DFT results

| crystal | symmetry | method | result |
|---|---|---|---|
| SrMnTiN3 | C2/m | r²SCAN | volume 12.6 Å³/atom |
| Zn2MoO5 | C2/c | r²SCAN | formation energy -1.77 eV/atom |